{"formula": "Al1 Br1 Cs2 F5 Na1", "sg": "I4mm", "xc": "r²SCAN+D3(BJ)", "remark": "doubtful: the cell and its end members may not have kept one structure", "energy of mixing from Cs2NaAlF6 and Cs2NaAlBr6 in the Fm-3m structure [meV/atom]": 88.03}